r2SCAN+rVV10 run on HfCp(NMe2)3 adsorbed on Si(100)-(2×1), with one Cl on each dimer atom, 0.85 intact molecules per nm² (remark: the gap nearly closes, so it's sensitive to the cell and method) finished: energy cost of deforming the surface to its adsorbed geometry = 0.01 eV, energy cost of distorting the adsorbate from its free geometry to its adsorbed geometry = 0.03 eV, interaction energy of adsorbate and substrate frozen in their adsorbed geometries = -0.63 eV, nonlocal correlation contribution to the adsorption energy (dispersion) = -0.49 eV
r2SCAN+rVV10 run on ZnEt2 adsorbed on fluorinated bixbyite Y2O3(111), with 3.1 bridging F per nm², coverage 0.52 per nm², intact finished: energy cost of deforming the surface to its adsorbed geometry = 0.19 eV, energy cost of distorting the adsorbate from its free geometry to its adsorbed geometry = 0.42 eV, interaction energy of adsorbate and substrate frozen in their adsorbed geometries = -1.99 eV, nonlocal correlation contribution to the adsorption energy (dispersion) = -0.48 eV
r2SCAN+rVV10 run on AlEt3 adsorbed on fluorinated monoclinic HfO2(-111), with 18.3 F per nm², 0.76 intact molecules per nm² (remark: partly dissociated, with a bond stretched by over 18%; the surface is metastable, as it has a lower form; a bond of the surface opens) finished: energy cost of deforming the surface to its adsorbed geometry = 2.07 eV, energy cost of distorting the adsorbate from its free geometry to its adsorbed geometry = 2.96 eV, interaction energy of adsorbate and substrate frozen in their adsorbed geometries = -6.28 eV, nonlocal correlation contribution to the adsorption energy (dispersion) = -0.68 eV
r2SCAN+rVV10 run on clean TiN(100) with adsorbed C2H2, 0.86 intact molecules per nm² finished: energy cost of deforming the surface to its adsorbed geometry = 1.26 eV, energy cost of distorting the adsorbate from its free geometry to its adsorbed geometry = 2.75 eV, interaction energy of adsorbate and substrate frozen in their adsorbed geometries = -4.98 eV, nonlocal correlation contribution to the adsorption energy (dispersion) = -0.18 eV, change in zero-point energy upon adsorption = 0.03 eV, largest harmonic wavenumber of the adsorbed species = 2972 1/cm
r2SCAN+rVV10 run on Ti(NEtMe)4 adsorbed on α-cristobalite SiO2(101) with 4.9 single silanols per nm², 0.61 intact molecules per nm² (remark: at best metastable, as a reacted form is lower in r2SCAN+rVV10) finished: energy cost of deforming the surface to its adsorbed geometry = 0.32 eV, energy cost of distorting the adsorbate from its free geometry to its adsorbed geometry = 0.26 eV, interaction energy of adsorbate and substrate frozen in their adsorbed geometries = -1.83 eV, nonlocal correlation contribution to the adsorption energy (dispersion) = -0.62 eV
r2SCAN+rVV10 run on SiMe3(NEt2) adsorbed on bare RuO2(110), 0.85 intact molecules per nm² (remark: the slab's magnetism is unchecked; the slab's magnetism is probably much exaggerated; at best metastable, as a reacted form is lower in r2SCAN+rVV10) finished: energy cost of deforming the surface to its adsorbed geometry = 0.09 eV, energy cost of distorting the adsorbate from its free geometry to its adsorbed geometry = 0.37 eV, interaction energy of adsorbate and substrate frozen in their adsorbed geometries = -2.07 eV, nonlocal correlation contribution to the adsorption energy (dispersion) = -0.74 eV
r2SCAN+rVV10 run on PH3/CoSi2(111), clean surface, Si-Co-Si trilayer termination, 0.91 intact molecules per nm² finished: energy cost of deforming the surface to its adsorbed geometry = 0.25 eV, energy cost of distorting the adsorbate from its free geometry to its adsorbed geometry = 0.06 eV, interaction energy of adsorbate and substrate frozen in their adsorbed geometries = -2.06 eV, nonlocal correlation contribution to the adsorption energy (dispersion) = -0.22 eV, change in zero-point energy upon adsorption = 0.12 eV, largest harmonic wavenumber of the adsorbed species = 2381 1/cm
r2SCAN+rVV10 run on InMe3 adsorbed on bare β-Mo2N(001), 0.69 intact molecules per nm² (remark: the surface is metastable, as it has a lower form; at best metastable, as a reacted form is lower in r2SCAN+rVV10) finished: energy cost of deforming the surface to its adsorbed geometry = 0.25 eV, energy cost of distorting the adsorbate from its free geometry to its adsorbed geometry = 1.78 eV, interaction energy of adsorbate and substrate frozen in their adsorbed geometries = -4.54 eV, nonlocal correlation contribution to the adsorption energy (dispersion) = -0.67 eV
r2SCAN+rVV10 run on (3-dimethylaminopropyl)dimethylindium adsorbed on hydroxylated wurtzite ZnO(10-10), with 3.0 terminal OH, 3.0 bridging OH and 3.0 H2O per nm², 0.75 intact molecules per nm² finished: energy cost of deforming the surface to its adsorbed geometry = 0.06 eV, energy cost of distorting the adsorbate from its free geometry to its adsorbed geometry = 0.09 eV, interaction energy of adsorbate and substrate frozen in their adsorbed geometries = -1.00 eV, nonlocal correlation contribution to the adsorption energy (dispersion) = -0.49 eV
r2SCAN+rVV10 run on H2S on free-standing graphene, 0.77 intact molecules per nm² finished: energy cost of deforming the surface to its adsorbed geometry = 0.00 eV, energy cost of distorting the adsorbate from its free geometry to its adsorbed geometry = 0.00 eV, interaction energy of adsorbate and substrate frozen in their adsorbed geometries = -0.17 eV, nonlocal correlation contribution to the adsorption energy (dispersion) = -0.10 eV, change in zero-point energy upon adsorption = 0.03 eV, largest harmonic wavenumber of the adsorbed species = 2701 1/cm
r2SCAN+rVV10 run on BCl3 adsorbate on an unpassivated Si0.5Ge0.5(100) substrate, p(2×2) buckled-dimer reconstruction, 0.82 intact molecules per nm² (remark: one random arrangement of the alloy; at best metastable, as a reacted form is lower in r2SCAN+rVV10) finished: energy cost of deforming the surface to its adsorbed geometry = 0.01 eV, energy cost of distorting the adsorbate from its free geometry to its adsorbed geometry = 0.03 eV, interaction energy of adsorbate and substrate frozen in their adsorbed geometries = -0.47 eV, nonlocal correlation contribution to the adsorption energy (dispersion) = -0.27 eV, change in zero-point energy upon adsorption = 0.00 eV, largest harmonic wavenumber of the adsorbed species = 946 1/cm
r2SCAN+rVV10 run on benzaldehyde adsorbed on Ru(0001), with a quarter layer of O in hcp hollows (2×2), 0.99 intact molecules per nm² (remark: a bond of the surface opens) finished: energy cost of deforming the surface to its adsorbed geometry = 1.79 eV, energy cost of distorting the adsorbate from its free geometry to its adsorbed geometry = 3.89 eV, interaction energy of adsorbate and substrate frozen in their adsorbed geometries = -7.55 eV, nonlocal correlation contribution to the adsorption energy (dispersion) = -0.96 eV
r2SCAN+rVV10 run on TiCl4 on the Ge(100)-(2×1):H surface, one H on every dimer atom, 0.78 intact molecules per nm² finished: energy cost of deforming the surface to its adsorbed geometry = 0.02 eV, energy cost of distorting the adsorbate from its free geometry to its adsorbed geometry = 0.02 eV, interaction energy of adsorbate and substrate frozen in their adsorbed geometries = -0.47 eV, nonlocal correlation contribution to the adsorption energy (dispersion) = -0.36 eV, change in zero-point energy upon adsorption = 0.01 eV, largest harmonic wavenumber of the adsorbed species = 490 1/cm
r2SCAN+rVV10 run on NH2 on clean anatase TiO2(101), 0.86 intact molecules per nm² finished: energy cost of deforming the surface to its adsorbed geometry = 0.17 eV, energy cost of distorting the adsorbate from its free geometry to its adsorbed geometry = 0.04 eV, interaction energy of adsorbate and substrate frozen in their adsorbed geometries = -1.33 eV, nonlocal correlation contribution to the adsorption energy (dispersion) = -0.13 eV, change in zero-point energy upon adsorption = 0.11 eV, largest harmonic wavenumber of the adsorbed species = 3533 1/cm
r2SCAN+rVV10 run on POCl3 on the hydroxylated (0001) face of alpha-phase Al2O3 bearing 15.3 bridging OH nm⁻², 0.73 intact molecules per nm² finished: energy cost of deforming the surface to its adsorbed geometry = 0.05 eV, energy cost of distorting the adsorbate from its free geometry to its adsorbed geometry = 0.01 eV, interaction energy of adsorbate and substrate frozen in their adsorbed geometries = -0.63 eV, nonlocal correlation contribution to the adsorption energy (dispersion) = -0.30 eV, change in zero-point energy upon adsorption = 0.02 eV, largest harmonic wavenumber of the adsorbed species = 1292 1/cm
r2SCAN+rVV10 run on EtCOOH adsorbed on 4H-SiC(0001), with one OH on each top Si atom, coverage 1.02 per nm², intact (remark: an idealized termination) finished: energy cost of deforming the surface to its adsorbed geometry = 0.19 eV, energy cost of distorting the adsorbate from its free geometry to its adsorbed geometry = 0.10 eV, interaction energy of adsorbate and substrate frozen in their adsorbed geometries = -0.97 eV, nonlocal correlation contribution to the adsorption energy (dispersion) = -0.26 eV